First-principles data

C2H2 adsorbed on the Si-terminated C54 TiSi2(111) surface by rev-vdW-DF2 (remark: this method missed its lab check on binding energies) => harmonic free energy of adsorption at 10 Pa (200 °C) -1.18 eV, harmonic free energy of adsorption at 10 Pa (300 °C) -0.92 eV, harmonic free energy of adsorption at 10 Pa (400 °C) -0.66 eV
CH2CHOH_ads on molybdenum (110) by rev-vdW-DF2 (remark: this method missed its lab check on binding energies) => harmonic free energy of adsorption at 10 Pa (200 °C) -0.55 eV, harmonic free energy of adsorption at 10 Pa (300 °C) -0.27 eV, harmonic free energy of adsorption at 10 Pa (400 °C) 0.01 eV
I2 on the mixed nickel/silicon-terminated NiSi (111) surface by r²SCAN+rVV10//rev-vdW-DF2 (remark: the same calculation in rev-vdW-DF2 missed its lab check on binding energies; some starts fell apart, so it may be short-lived) => harmonic free energy of adsorption at 10 Pa (200 °C) 0.09 eV, harmonic free energy of adsorption at 10 Pa (300 °C) 0.32 eV, harmonic free energy of adsorption at 10 Pa (400 °C) 0.55 eV
MoO2Br adsorbed on Si-terminated t-MoSi2(112) by RPBE//rev-vdW-DF2 (remark: the same calculation in rev-vdW-DF2 missed its lab check on binding energies; the surface itself rearranges) => harmonic free energy of adsorption at 10 Pa (200 °C) -2.10 eV, harmonic free energy of adsorption at 10 Pa (300 °C) -1.80 eV, harmonic free energy of adsorption at 10 Pa (400 °C) -1.50 eV
CH3CCH on the mixed aluminum/iridium-terminated IrAl (110) surface by RPBE//rev-vdW-DF2 (remark: the same calculation in rev-vdW-DF2 missed its lab check on binding energies) => harmonic free energy of adsorption at 10 Pa (200 °C) -0.47 eV, harmonic free energy of adsorption at 10 Pa (300 °C) -0.20 eV, harmonic free energy of adsorption at 10 Pa (400 °C) 0.07 eV
SiHCl3 adsorbed on Cu(111) by r²SCAN+rVV10//rev-vdW-DF2 (remark: the same calculation in rev-vdW-DF2 missed its lab check on binding energies) => harmonic free energy of adsorption at 10 Pa (200 °C) 0.68 eV, harmonic free energy of adsorption at 10 Pa (300 °C) 0.92 eV, harmonic free energy of adsorption at 10 Pa (400 °C) 1.15 eV
cyclo[C(C(CH3)2)CHCHC(CH2)CHCH](ads) on Ru(0001) by r²SCAN+rVV10//rev-vdW-DF2 (remark: the same calculation in rev-vdW-DF2 missed its lab check on binding energies) => harmonic free energy of adsorption at 10 Pa (200 °C) -3.60 eV, harmonic free energy of adsorption at 10 Pa (300 °C) -3.27 eV, harmonic free energy of adsorption at 10 Pa (400 °C) -2.94 eV
RuCp2 adsorbed on Ru/Si-terminated CsCl-type RuSi(110) by r²SCAN+rVV10//rev-vdW-DF2 (remark: the same calculation in rev-vdW-DF2 missed its lab check on binding energies) => harmonic free energy of adsorption at 10 Pa (200 °C) 0.48 eV, harmonic free energy of adsorption at 10 Pa (300 °C) 0.73 eV, harmonic free energy of adsorption at 10 Pa (400 °C) 0.96 eV
C2H4_ads on rhodium (111) by rev-vdW-DF2 (remark: this method missed its lab check on binding energies) => harmonic free energy of adsorption at 10 Pa (200 °C) -0.09 eV, harmonic free energy of adsorption at 10 Pa (300 °C) 0.15 eV, harmonic free energy of adsorption at 10 Pa (400 °C) 0.38 eV
O2 on Ni-terminated delta-Ni2Si(100) (axes b < a < c) by optB88-vdW//rev-vdW-DF2 (remark: the same calculation in rev-vdW-DF2 missed its lab check on binding energies; some starts fell apart, so it may be short-lived) => harmonic free energy of adsorption at 10 Pa (200 °C) -0.67 eV, harmonic free energy of adsorption at 10 Pa (300 °C) -0.43 eV, harmonic free energy of adsorption at 10 Pa (400 °C) -0.19 eV
H2O on the mixed aluminum/cobalt-terminated CoAl (110) surface by r²SCAN+rVV10//rev-vdW-DF2 (remark: the same calculation in rev-vdW-DF2 missed its lab check on binding energies; the slab's lower magnetic state isn't used) => harmonic free energy of adsorption at 10 Pa (200 °C) 0.58 eV, harmonic free energy of adsorption at 10 Pa (300 °C) 0.79 eV, harmonic free energy of adsorption at 10 Pa (400 °C) 0.99 eV
MoOI4 adsorbed on the Si-terminated Mo5Si3(110) surface by r²SCAN+rVV10//rev-vdW-DF2 (remark: the same calculation in rev-vdW-DF2 missed its lab check on binding energies; some starts fell apart, so it may be short-lived) => harmonic free energy of adsorption at 10 Pa (200 °C) -3.36 eV, harmonic free energy of adsorption at 10 Pa (300 °C) -3.05 eV, harmonic free energy of adsorption at 10 Pa (400 °C) -2.75 eV
RuH2(PF3)4 adsorbed on the Al-terminated RuAl(100) surface by optB88-vdW//rev-vdW-DF2 (remark: the same calculation in rev-vdW-DF2 missed its lab check on binding energies; some starts fell apart, so it may be short-lived) => harmonic free energy of adsorption at 10 Pa (200 °C) 0.56 eV, harmonic free energy of adsorption at 10 Pa (300 °C) 0.84 eV, harmonic free energy of adsorption at 10 Pa (400 °C) 1.12 eV
SiH3N(C(CH3)(NCH3))(CH3)/Si-terminated CoSi2(111) by rev-vdW-DF2 (remark: this method missed its lab check on binding energies) => harmonic free energy of adsorption at 10 Pa (200 °C) 0.42 eV, harmonic free energy of adsorption at 10 Pa (300 °C) 0.73 eV, harmonic free energy of adsorption at 10 Pa (400 °C) 1.03 eV
cyclo[CH(CH2CH3)CH2CH2CH2CH2] adsorbed on Ir(211) by r²SCAN+rVV10//rev-vdW-DF2 (remark: the same calculation in rev-vdW-DF2 missed its lab check on binding energies) => harmonic free energy of adsorption at 10 Pa (200 °C) -0.05 eV, harmonic free energy of adsorption at 10 Pa (300 °C) 0.22 eV, harmonic free energy of adsorption at 10 Pa (400 °C) 0.48 eV
PtI2 on the Si-terminated PtSi(011) surface (axes b < a < c) by RPBE//rev-vdW-DF2 (remark: the same calculation in rev-vdW-DF2 missed its lab check on binding energies) => harmonic free energy of adsorption at 10 Pa (200 °C) -1.94 eV, harmonic free energy of adsorption at 10 Pa (300 °C) -1.67 eV, harmonic free energy of adsorption at 10 Pa (400 °C) -1.41 eV
Ti(CH3)Cl3/γ-TiAl(110) (Al-terminated) by rev-vdW-DF2 (remark: this method missed its lab check on binding energies) => harmonic free energy of adsorption at 10 Pa (200 °C) -0.88 eV, harmonic free energy of adsorption at 10 Pa (300 °C) -0.59 eV, harmonic free energy of adsorption at 10 Pa (400 °C) -0.30 eV
CH3CH(CH3)CH3 on the mixed aluminum/nickel-terminated NiAl (110) surface by r²SCAN+rVV10//rev-vdW-DF2 (remark: the same calculation in rev-vdW-DF2 missed its lab check on binding energies) => harmonic free energy of adsorption at 10 Pa (200 °C) 0.70 eV, harmonic free energy of adsorption at 10 Pa (300 °C) 0.92 eV, harmonic free energy of adsorption at 10 Pa (400 °C) 1.13 eV
Al(2,4-pentanedionato)(CH3)2 adsorbed on the (111) face of Ni, acac: acetylacetonate by rev-vdW-DF2 (remark: this method missed its lab check on binding energies; some starts fell apart, so it may be short-lived) => harmonic free energy of adsorption at 10 Pa (200 °C) 0.21 eV, harmonic free energy of adsorption at 10 Pa (300 °C) 0.54 eV, harmonic free energy of adsorption at 10 Pa (400 °C) 0.86 eV
SiH2Cl2 adsorbed on the Si-terminated NbSi2(10-12) surface by optB88-vdW//rev-vdW-DF2 (remark: the same calculation in rev-vdW-DF2 missed its lab check on binding energies; some starts fell apart, so it may be short-lived) => harmonic free energy of adsorption at 10 Pa (200 °C) 0.45 eV, harmonic free energy of adsorption at 10 Pa (300 °C) 0.70 eV, harmonic free energy of adsorption at 10 Pa (400 °C) 0.96 eV
AlH2(iPr-amd) adsorbed on Al-terminated θ-CuAl2(001), iPr-amd: N,N'-diisopropylacetamidinate by rev-vdW-DF2 (remark: this method missed its lab check on binding energies) => harmonic free energy of adsorption at 10 Pa (200 °C) -0.16 eV, harmonic free energy of adsorption at 10 Pa (300 °C) 0.20 eV, harmonic free energy of adsorption at 10 Pa (400 °C) 0.56 eV
CH3NH2 on the Si-terminated IrSi(011) surface (axes b < a < c) by rev-vdW-DF2 (remark: this method missed its lab check on binding energies) => harmonic free energy of adsorption at 10 Pa (200 °C) -0.29 eV, harmonic free energy of adsorption at 10 Pa (300 °C) -0.04 eV, harmonic free energy of adsorption at 10 Pa (400 °C) 0.20 eV
AlBrCl2 adsorbed on the Al-terminated Al3Ta(110) surface by r²SCAN+rVV10//rev-vdW-DF2 (remark: the same calculation in rev-vdW-DF2 missed its lab check on binding energies) => harmonic free energy of adsorption at 10 Pa (200 °C) -1.15 eV, harmonic free energy of adsorption at 10 Pa (300 °C) -0.89 eV, harmonic free energy of adsorption at 10 Pa (400 °C) -0.63 eV
SiI3OH adsorbed on Si-terminated Mo3Si(110) by r²SCAN+rVV10//rev-vdW-DF2 (remark: the same calculation in rev-vdW-DF2 missed its lab check on binding energies) => harmonic free energy of adsorption at 10 Pa (200 °C) -0.84 eV, harmonic free energy of adsorption at 10 Pa (300 °C) -0.55 eV, harmonic free energy of adsorption at 10 Pa (400 °C) -0.27 eV
AlH2(CH3CH(CH3)O) adsorbed on Al-terminated Al3Ti(110) by rev-vdW-DF2 (remark: this method missed its lab check on binding energies) => harmonic free energy of adsorption at 10 Pa (200 °C) -0.96 eV, harmonic free energy of adsorption at 10 Pa (300 °C) -0.67 eV, harmonic free energy of adsorption at 10 Pa (400 °C) -0.39 eV
SiF4 on the mixed cobalt/silicon-terminated CoSi (100) surface by optB88-vdW//rev-vdW-DF2 (remark: the same calculation in rev-vdW-DF2 missed its lab check on binding energies) => harmonic free energy of adsorption at 10 Pa (200 °C) 0.76 eV, harmonic free energy of adsorption at 10 Pa (300 °C) 0.97 eV, harmonic free energy of adsorption at 10 Pa (400 °C) 1.18 eV